First-principles data

Calculations on Sc2Ge3S3Te3 in R3m with MS1 yield a density of states N(E) averaged over approximately E_F ± 0.4 eV of 0.216 states/eV per atom.
With rVV10, we obtain for ordered Hf0.6Ti0.4SSe in Cm ((010) in-plane biaxial strain of -2%) a density of states N(E) averaged over approximately E_F ± 0.4 eV of 0.264 states/eV per atom, a ΔE vs. the undeformed cell of 5.362 meV atom⁻¹ and an average in-plane normal stress (+ tensile, − compressive) of -1.907 GPa.
Calculations on V2GaS4 in I41/amd (+2% uniaxial strain along [110]) with PBEsol yield a density of states N(E) averaged over approximately E_F ± 0.4 eV of 0.633 states/eV per atom, a largest local magnetic moment (spin contribution) of 1.811 μB, a ΔE vs. the undeformed cell of 1.847 meV atom⁻¹ and a uniaxial stress (+ tensile, − compressive) of 1.552 GPa.
With r2SCAN+rVV10, we obtain for RuCu11 in C2/m a density of states N(E) averaged over approximately E_F ± 0.4 eV of 0.443 states/eV per atom.